formula  system  functional  remark  isotropic ¹⁰⁷Ag hyperfine coupling a [MHz]  axial ¹⁰⁷Ag hyperfine coupling b (A∥ = a + 2b) [MHz]
B4 ZnO  silver replacing zinc complexed with nitrogen replacing oxygen, charge +3, spin 1/2, about Cs symmetry, nucleus: Ag with 2 O at 2.00 Å and 1 N at 2.04 Å, part of the defect, 2.04 Å from the atom with the most spin  HSE06 hybrid DFT  transition-metal guests' couplings missed their lab check; the orbital term is left out, and may be large  -10.2  6.40